Computed values

Crystal & Space group & Case & Method & Remark & Surface energy [J/m2] \\
\hline
HfPd6Zn5 & Cmmm & (010) surface, 6.0 Å film & rev-vdW-DF2 & doubtful: it includes the strain energy of another functional's geometry & 1.52 \\